rev-vdW-DF2 predicts that Ir(hfac) adsorbed on Ir(100) (hfac: hexafluoroacetylacetonate) has a longest C-F bond length within the adsorbate of 1.36 Å.